crystal; theory; remark; activation barrier from the adsorbed reactant [eV]
breakdown of CCHCCO already adsorbed on ruthenium (10-11) into CCHC* and CO*; rev-vdW-DF2; this method missed its lab check; 0.39
the reaction AlH* → Al* + H* on Al/Rh-terminated RhAl(110); optB88-vdW//rev-vdW-DF2; the same calculation in rev-vdW-DF2 missed its lab check; 0.42
CH2NCH2(ads) → CH2NCH(ads) + H(ads) on NiSi(111) with mixed Ni/Si termination; r²SCAN+rVV10//rev-vdW-DF2; the same calculation in rev-vdW-DF2 missed its lab check; 1.27
reaction TiCpCl2* → TiCl2* + (Cp)* on Si-terminated C54-TiSi2(111); RPBE//rev-vdW-DF2; the saddle is mainly another motion than the bond's breaking; 1.10